First-principles data

Within r²SCAN, chalcopyrite beryllium silicon nitride (temperature: 300) is found to have a lattice thermal conductivity along c at 300 K by the Boltzmann equation in r2SCAN of 204.76 W/(m K).